| compound | symmetry | functional | volume [Å³/atom] |
|---|---|---|---|
| Ag4Cl2IBr | I-4 | r2SCAN | 30 |